DFT results

## SrCa5O6 (C2/m, No. 12)
r²SCAN results
conduction-band effective mass 35° off the bc-plane normal: 0.55 m_0
electron effective mass me* along the b direction: 0.55 m_0
electron mass 35° off the c-axis: 0.61 m_0

## KMoO3(IO3) (P21/c)
r²SCAN results
electron effective mass me* along the b direction: 1.6 m_0

## Be2SnGeP4 (I-4, No. 82)
r²SCAN results
electron effective mass in the ab plane: 0.31 m_0
effective mass of electrons along the crystallographic c axis: 1.1 m_0

## C7H12Cl3CuNO (P-1)
r2SCAN+rVV10 results
effective mass of electrons along the crystallographic c axis: 7.8 m_0

## Rb2MoSe2S (C2/m, No. 12)
r2SCAN+rVV10 results
electron m* at 3° relative to [10−1]: 3.1 m_0
electron effective mass me* along the b direction: 5.2 m_0
electron m* at 19° relative to [101]: 8.6 m_0

## NaO2 (Pbca)
r²SCAN results
effective mass of electrons along the crystallographic c axis: 1.5 m_0
electron effective mass along a: 2.9 m_0
electron effective mass me* along the b direction: 7.2 m_0

## Mo2SeS3 (P-6m2)
r2SCAN+rVV10 results
electron effective mass in the ab plane: 0.45 m_0

## C20H12Br2N2 (P-1, No. 2)
r2SCAN+rVV10 results
electron effective mass at 4° from the a axis: 9.9 m_0

## CsMgSb (P4/nmm, No. 129)
r2SCAN+rVV10 results
electron effective mass in the ab plane: 0.25 m_0
effective mass of electrons along the crystallographic c axis: 1.1 m_0

## FeV(PO4)2F2 (P-1)
r2SCAN+U results
electron effective mass at 2° from the a axis: 1.8 m_0
electron m* at 20° relative to [1−1−1]: 15 m_0
me* at 13° from the (010) plane normal: 20 m_0

## PdF4 (P212121)
r²SCAN results
electron effective mass me* along the b direction: 4.9 m_0
effective mass of electrons along the crystallographic c axis: 8.8 m_0
electron effective mass along a: 13 m_0

## stillwellite-type SrBAsO5
r²SCAN results
electron effective mass in the ab plane: 0.52 m_0
effective mass of electrons along the crystallographic c axis: 0.59 m_0

## KV(HPO3)2 (Cmc21)
r2SCAN+U results
electron effective mass along a: 1.4 m_0

## MgSnN2 (I-42d, No. 122)
r²SCAN results
electron effective mass in the ab plane: 0.18 m_0
effective mass of electrons along the crystallographic c axis: 0.18 m_0

## HgCd4Cl8 (C2/m, No. 12)
r2SCAN+rVV10 results
electron effective mass me* along the b direction: 0.48 m_0
me* at 12° from the ab-plane normal: 0.95 m_0
electron effective mass at 12° from the a axis: 1.9 m_0

## AcVAsO6 (P312, No. 149)
r2SCAN+U results
electron effective mass in the ab plane: 11 m_0
effective mass of electrons along the crystallographic c axis: 11 m_0

## KAl9O14 (P2_1/c, No. 14)
r²SCAN results
me* at 19° from the ab-plane normal: 0.47 m_0
effective electron mass m*e (⊥ to that direction): 0.43 m_0

## C7H4BrN (P2_1/c, No. 14)
r2SCAN+rVV10 results
electron m* at 8° relative to [10−1]: 2.3 m_0
conduction-band effective mass 21° off the bc-plane normal: 5.2 m_0
electron effective mass me* along the b direction: 6.4 m_0

## HoY2Ag3S6 (C2/m, No. 12)
r2SCAN+rVV10 results
electron effective mass me* along the b direction: 0.88 m_0
electron m* at 22° relative to [101]: 0.92 m_0
electron m* at 20° relative to [10−1]: 3.0 m_0

## Na2(NH3)3BC3N3 (Cmc21)
r2SCAN+rVV10 results
electron effective mass along a: 1.3 m_0
effective mass of electrons along the crystallographic c axis: 4.6 m_0
electron effective mass me* along the b direction: 4.8 m_0

## NASICON-type NaTi2(AsO4)3
r²SCAN results
electron effective mass in the ab plane: 5.7 m_0
effective mass of electrons along the crystallographic c axis: 3.5 m_0

## ZnCO3 (Pnma, No. 62)
r²SCAN results
electron effective mass me* along the b direction: 1.2 m_0
effective mass of electrons along the crystallographic c axis: 1.3 m_0
electron effective mass along a: 2.3 m_0

## Ba2TiNbS6 (R-3m, No. 166)
r²SCAN results
electron effective mass in the ab plane: 0.49 m_0
effective mass of electrons along the crystallographic c axis: 0.70 m_0

## RbFeBr4 (P2_1/m, No. 11)
r2SCAN+U+rVV10 results
electron m* at 18° relative to [10−1]: 37 m_0

## PbGa2I2Br2 (C2/m, No. 12)
r2SCAN+rVV10 results
electron effective mass me* along the b direction: 0.30 m_0
conduction-band effective mass along the bc-plane normal: 0.48 m_0
effective mass of electrons along the crystallographic c axis: 1.8 m_0

## FeAl2F9 (P-3m1)
r2SCAN+U results
electron effective mass in the ab plane: 27 m_0

## Ba2Sc2(B2O5)(BO3)2 (C2/c)
r²SCAN results
effective mass of electrons along the crystallographic c axis: 0.77 m_0
conduction-band effective mass along the bc-plane normal: 9.6 m_0
electron effective mass me* along the b direction: 23 m_0

## Mg2Al2Te2Se3 (P-3m1, No. 164)
r2SCAN+rVV10 results
electron effective mass in the ab plane: 0.27 m_0
effective mass of electrons along the crystallographic c axis: 1.0 m_0

## Ca2GdSbO6 (Pc, No. 7)
r²SCAN results
conduction-band effective mass 4° off the bc-plane normal: 1.3 m_0
electron effective mass me* along the b direction: 1.4 m_0
electron mass 4° off the c-axis: 1.4 m_0

## PbTi4(PO4)6 (R-3)
r²SCAN results
electron effective mass in the ab plane: 31 m_0
effective mass of electrons along the crystallographic c axis: 10 m_0

## RbKFe2S4 (C2)
r2SCAN+rVV10 results
electron mass 3° off the c-axis: 2.1 m_0
conduction-band effective mass 3° off the bc-plane normal: 8.6 m_0
electron effective mass me* along the b direction: 18 m_0

## Cs2MgI2Br2 (I4/mmm, No. 139)
r2SCAN+rVV10 results
electron effective mass in the ab plane: 0.40 m_0
effective mass of electrons along the crystallographic c axis: 2.4 m_0